First-principles data

Calculations on a (111) slab of cubic SnTi$_{3}$ (Pm-3m, no. 221) (9.6 Å film) with DFT (LDA) (remark: doubtful: it includes the strain energy of another functional's geometry) yield a surface energy per unit area of 1.66 J/m^2.
With DFT-PBEsol, we obtain for a (0001) slab of rhombohedral ordered W$_{0.25}$Mo$_{0.75}$ (R-3m, no. 166) (4.5 Å film) a mean nearest-neighbour distance of 2.461 Å, a film thickness (nucleus to nucleus) of 3.128 Å and a smallest interatomic separation of 2.399 Å.
With DFT-PBE, we obtain for the (11-20) surface of TiSiC2 (P63mc) (4.9 Å film) an ionization potential of 4.35 eV.
Calculations on a sheet of NiTiCl6 (R3) (1 layer) with PBE+D3(BJ) yield an energy of cleavage of 0.21 J/m^2.
Calculations on tetragonal Al$_{2}$As$_{3}$In (I-4m2, no. 119) with DFT-PBEsol yield a frequency of the highest optical mode at Γ in the computed cell of 367.3 cm⁻¹.
Calculations on a (010) slab of orthorhombic ordered Cd$_{0.5}$Zn$_{0.5}$Se (Pmc2$_{1}$, no. 26) (7.2 Å film) with HSE06@PBE yield an electron affinity of 3.80 eV.
Calculations on Cu substituting for Zn (site 2 of 2) in MgZn2O3 (R3) (1 in 8) with DFT-r2SCAN yield a substitution energy of 2.60 eV.
Calculations on a (0001) slab of trigonal Co$_{2}$Mn (P-3m1, no. 164) (6.0 Å film) with MS2 (remark: doubtful) yield a N(E$_{F}$) of 1.220 states/eV per atom.
Calculations on a Li-on-Mg substitution in tetragonal MgMnN$_{2}$ (I-42d, no. 122) (25% Li) with DFT-PBE (remark: doubtful) yield a density of states N(E) averaged over approximately E$_{F}$ ± 0.4 eV of 0.576 states/eV per atom.
With rSCAN, we obtain for a (10-10) slab of 2H-aluminum phosphide (13.5 Å film) an electron affinity of 3.92 eV.
With DFT-r2SCAN, we obtain for rhombohedral MoSeTe (R3m, no. 160) an electron effective mass m* of 0.49 mₑ.
With DFT-PBEsol, we obtain for a (001) slab of rock-salt lithium bromide (Fm-3m, no. 225) (13.8 Å film) an electron affinity of 1.67 eV.
Calculations on Sn substituting for As (site 5 of 5) in Ga3Al3PAs5 (P3m1) (20% Sn) with SCAN (remark: doubtful) yield a total spin moment m$_{s}$ of the cell of 0.305 μ_B and a maximum local spin moment of 0.071 μ_B.
Calculations on a (010) slab of orthorhombic AgBiIn (Imm2, no. 44) (6.3 Å film) with DFT-PBEsol yield a work function Φ of 3.98 eV.
Calculations on C substituting for N (site 4 of 4) in TaMoN2 (P3m1) (6.25% C) with DFT-r2SCAN (remark: doubtful: the cells may differ in a second way, such as a distortion that only some of them made, so their differences needn't come from the stated change) yield a density of states N(E) averaged over approximately E$_{F}$ ± 0.4 eV of 0.295 states/eV per atom.
With PET-OMat-S (machine-learned potential), we obtain for cubic AuW$_{3}$ (Fm-3m, no. 225) (remark: doubtful: the cell and its end members may not have kept one structure) an alloy formation energy referenced to the Im-3m phases of gold and tungsten of 528.7 meV atom⁻¹.
Calculations on ilmenite-type zinc metastannate (R-3, no. 148) with DFT-PBE yield a frequency of the highest optical mode at Γ in the computed cell of 583.7 cm⁻¹.
With DFT-PBEsol, we obtain for monoclinic CdMgO$_{8}$Sn$_{2}$Zn$_{2}$ (C2/m, no. 12) (remark: doubtful) a reciprocal of the direction-averaged inverse hole effective mass of 1.470 mₑ.
Calculations on a (11-20) slab of trigonal CHfMoN (P3m1, no. 156) (8.9 Å film) with SevenNet-l3i5 (machine-learned potential) yield a surface energy per unit area of 1.97 J/m^2.
With DFT-r2SCAN, we obtain for In2Ga2AlSb5 (R3m) a lattice parameter along the a axis of 4.465 Å and a c of 54.77 Å.
With DFT-PBEsol, we obtain for a Sb-on-Mg substitution in hexagonal AsKMg (P6$_{3}$mc, no. 186) (1 in 8) (remark: doubtful: the moment doesn't fit the electron count, so bands are partly filled on this k-mesh) a total spin moment m$_{s}$ of the cell of 0.666 μ_B and a maximum local spin moment of 0.110 μ_B.
With PET-MAD-S 1.6 (machine-learned potential), we obtain for NbSiC2 (P63mc) a formation energy per atom of 0.00 eV/atom.
Calculations on P substituting for Si (site 2 of 2) in SnGe5Si2 (P3m1) (1 in 8) with DFT (LDA) yield a density of states N(E) averaged over approximately E$_{F}$ ± 0.4 eV of 0.133 states/eV per atom.
Calculations on rhombohedral C$_{2}$TaTi (R-3m, no. 166) with DFT-PBEsol yield an atomic volume of 10.5 Å3/atom.
Calculations on hexagonal ordered InTe$_{0.5}$Se$_{0.5}$ (P6$_{3}$mc, no. 186) with r2SCAN+D3(BJ) yield a theoretical band gap of 0.58 eV.
Calculations on an As-on-S substitution in a sheet of GeS (germanium monosulfide) (1 in 16) with DFT (LDA) (remark: doubtful) yield a total spin moment m$_{s}$ of the cell of 0.494 μ_B and a maximum local spin moment of 0.120 μ_B.
Calculations on a (100) slab of orthorhombic ordered PdGe$_{0.5}$Si$_{0.5}$ (Pmn2$_{1}$, no. 31) (7.0 Å film) with SevenNet-0 (machine-learned potential) yield a surface energy per unit area of 0.82 J/m^2.
Experiment gives undoped MgSiN2 (Pna21) a band gap of 5.6 eV (X-ray emission and absorption). With PBE0+D4, we obtain for a neutral missing Si atom in orthorhombic magnesium silicon nitride (Pna2$_{1}$, no. 33) (32-atom cell) a theoretical widest band gap in the vicinity of the Fermi level of 2.556 eV, a theoretical electronic gap between occupied and empty levels of 2.036 eV, a total spin moment m$_{s}$ of the cell of 4 μ_B and a maximum local spin moment of 0.555 μ_B.
In the lab, ZrBr4 (phase not stated) shows a density of 3.98 g/cm³ (cubic). With PBE+D3(BJ), we obtain for monoclinic ZrBr$_{4}$ (zirconium tetrabromide) (P2/c, no. 13) a density ρ of 4.221 g/cc, a mean nearest-neighbour distance of 2.553 Å, a lattice parameter along the a axis of 6.682 Å, a lattice parameter b of 7.806 Å, a c of 6.534 Å and an angle β between the conventional lattice vectors a and c of 108.5 °.
When MgSiO3 (enstatite, Pbca) is measured, the band gap is 8.8 eV (300 K, normal-incidence specular reflectance). Calculations on MgSiO3 (R3c) with HSE06@PBE yield a theoretical band gap of 7.55 eV.
Calculations on a (010) slab of monoclinic As$_{5}$In$_{6}$Sb (Cm, no. 8) (13.1 Å film) with DFT-PBEsol yield an ionization potential of 4.74 eV.
Experimentally, Ga2O3 (C2/m) has an electron affinity of 4 eV (approximate). Calculations on a (0001) slab of α-gallium oxide (R-3c, no. 167) (4.5 Å film) with DFT-PBEsol yield an electron affinity of 3.73 eV.